Calculated properties

AM05 predicts that InAl2P3 (P3m1) (-1% uniaxial strain along [1-100]) has an energy relative to the unstrained cell of 0.751 meV/atom and a uniaxial stress, positive in tension of -1.086 GPa.
rigid-ion Morse (force field) predicts that tetragonal calcium titanate (I4/mcm, tetragonal) (-1.2% (001) biaxial strain) has an energy relative to the unstrained cell of 2.951 meV/atom and a mean in-plane stress, positive in tension of -3.545 GPa.
DFT (LDA) gives PdNi3SiGe3 (Pm) (+2.4% uniaxial strain along [100]) (remark: doubtful) an energy relative to the unstrained cell of 3.792 meV/atom.
DFT (PBE) gives Ruddlesden–Popper Li2SrNb2O7 (Cmcm, orthorhombic) (+1.5% (001) biaxial strain) an energy relative to the unstrained cell of 3.359 meV/atom and a mean in-plane stress, positive in tension of 3.068 GPa.
MACE-MPA-0 (machine-learned potential) gives monoclinic sodium carbonate (+3.6% (100) biaxial strain) an energy relative to the unstrained cell of 8.339 meV/atom and a mean in-plane stress, positive in tension of 2.858 GPa.
PET-OMat-S (machine-learned potential) predicts that InGa2AlAs4 (Cm) (-0.75% uniaxial strain along [001]) has an energy relative to the unstrained cell of 0.378 meV/atom and a uniaxial stress, positive in tension of -0.653 GPa.
PET-MAD-S 1.6+D3(BJ) (machine-learned potential) gives Sn2PtSe6 (P-3m1, trigonal) (ε_[11-20] = -1.2%, uniaxial) an energy relative to the unstrained cell of 1.068 meV/atom and a uniaxial stress, positive in tension of -1.202 GPa.
MACE-MPA-0+D3(BJ) (machine-learned potential) predicts that WMo2S6 (Cm, monoclinic) (ε_[010] = +1.5%, uniaxial) has an energy relative to the unstrained cell of 3.300 meV/atom and a uniaxial stress, positive in tension of 3.948 GPa.
r²SCAN+rVV10 gives AgIn (P-6m2) (+3% biaxial strain in the (0001) plane) (remark: doubtful) an energy relative to the unstrained cell of 11.43 meV/atom.
DFT (LDA) gives Sn4S7Se (R3m) (-0.8% biaxial strain in the (10-10) plane) an energy relative to the unstrained cell of 0.944 meV/atom and a mean in-plane stress, positive in tension of -0.763 GPa.
DFT (PBE) gives AlV3O6 (R3, rhombohedral) (+2.4% [0001] uniaxial strain, lateral dimensions fixed) (remark: doubtful) an energy relative to the unstrained cell of 5.394 meV/atom.
PET-OMat-S (machine-learned potential) gives TiVO4 (I-4m2, tetragonal) (+3.6% biaxial strain in (001), no Poisson relaxation) an energy relative to the unstrained cell of 35.77 meV/atom and a mean in-plane stress, positive in tension of 12.41 GPa.
DFT (r2SCAN) gives R8 silicon (+1% (0001) biaxial strain) an energy relative to the unstrained cell of 2.193 meV/atom and a mean in-plane stress, positive in tension of 1.990 GPa.
DFT (PBEsol) gives Pb3ZrTi2O9 (P4mm, tetragonal) (-1% (001) biaxial strain) an energy relative to the unstrained cell of 1.281 meV/atom and a mean in-plane stress, positive in tension of -1.519 GPa.
PET-OMat-S (machine-learned potential) gives MoWO6 (Amm2) (+1.6% biaxial strain in the (001) plane, other dimensions held) an energy relative to the unstrained cell of 8.698 meV/atom and a mean in-plane stress, positive in tension of 5.884 GPa.
PET-OMat-S (machine-learned potential) predicts that PdNiZn2 (P4/mmm, tetragonal) (ε_[110] = +0.8%, uniaxial) has an energy relative to the unstrained cell of 0.194 meV/atom and a uniaxial stress, positive in tension of 0.651 GPa.
MACE-MPA-0 (machine-learned potential) gives Al3SbAs2 (P3m1, trigonal) (-4.5% biaxial strain in (0001), no Poisson relaxation) an energy relative to the unstrained cell of 57.46 meV/atom and a mean in-plane stress, positive in tension of -8.955 GPa.
MEAM (force field) gives Li (Fm-3m) (+3% biaxial strain in the (111) plane, other dimensions held) an energy relative to the unstrained cell of 3.608 meV/atom and a mean in-plane stress, positive in tension of 0.849 GPa.
vdW-DF-cx gives ordered CsCl0.6Br0.4 (Cmmm, orthorhombic) (ε_[010] = +2%, uniaxial) an energy relative to the unstrained cell of 1.237 meV/atom and a uniaxial stress, positive in tension of 0.548 GPa.
PET-OMat-S (machine-learned potential) gives tungsten trioxide (WO3) (P4/nmm, tetragonal) (ε_[001] = +0.75%, uniaxial) (remark: doubtful) an energy relative to the unstrained cell of 0.811 meV/atom and a uniaxial stress, positive in tension of 1.402 GPa.
DFT (PBEsol) gives WMo2Si6 (C222, orthorhombic) (-3% (001) biaxial strain) an energy relative to the unstrained cell of 36.96 meV/atom and a mean in-plane stress, positive in tension of -15.87 GPa.
MACE-MPA-0 (machine-learned potential) gives Hf2CoNi3Si4 (C222, orthorhombic) (ε_[100] = -2%, uniaxial) an energy relative to the unstrained cell of 3.754 meV/atom and a uniaxial stress, positive in tension of -4.544 GPa.
DFT (PBEsol) gives MgZnBi4O12 (Pm) (+1.6% biaxial strain in the (001) plane, other dimensions held) an energy relative to the unstrained cell of 4.872 meV/atom and a mean in-plane stress, positive in tension of 3.531 GPa.
PET-OMat-S (machine-learned potential) predicts that MgCd2ZnS4 (P3m1) (-0.8% uniaxial strain along [11-20]) has an energy relative to the unstrained cell of 0.259 meV/atom and a uniaxial stress, positive in tension of -0.443 GPa.
DFT (PBEsol) predicts that Cu3VSeS3 (R3m, rhombohedral) (+1.5% (0001) biaxial strain) has an energy relative to the unstrained cell of 1.789 meV/atom and a mean in-plane stress, positive in tension of 1.108 GPa.
PBE+D3(BJ) predicts that AlBNP (P-6m2, hexagonal) (-4.5% [11-20] uniaxial strain, lateral dimensions fixed) has an energy relative to the unstrained cell of 42.47 meV/atom and a uniaxial stress, positive in tension of -22.17 GPa.
DFT (PBE) gives kappa-alumina (+1.2% (010) biaxial strain) an energy relative to the unstrained cell of 2.789 meV/atom and a mean in-plane stress, positive in tension of 4.219 GPa.
PET-OMat-S (machine-learned potential) predicts that ordered Ga0.2Al0.8As (R3m, rhombohedral) (+2.4% [0001] uniaxial strain, lateral dimensions fixed) has an energy relative to the unstrained cell of 5.628 meV/atom and a uniaxial stress, positive in tension of 3.111 GPa.
MACE-MPA-0 (machine-learned potential) gives YBiCr2O6 (R3, rhombohedral) (+3.6% (0001) biaxial strain) an energy relative to the unstrained cell of 27.73 meV/atom and a mean in-plane stress, positive in tension of 9.573 GPa.
PET-OMat-S (machine-learned potential) predicts that aluminum niobate (AlNbO4) (Cmmm, orthorhombic) (+2% (001) biaxial strain) has an energy relative to the unstrained cell of 9.910 meV/atom and a mean in-plane stress, positive in tension of 7.142 GPa.
DFT (LDA) predicts that Hg11Ga4P4Cl16 (C2/m, monoclinic) (ε_[001] = +1%, uniaxial) has an energy relative to the unstrained cell of 0.241 meV/atom and a uniaxial stress, positive in tension of 0.233 GPa.
PET-OMat-S (machine-learned potential) predicts that VTiTaC3 (I4mm, tetragonal) (-1.6% (001) biaxial strain) has an energy relative to the unstrained cell of 11.30 meV/atom and a mean in-plane stress, positive in tension of -11.48 GPa.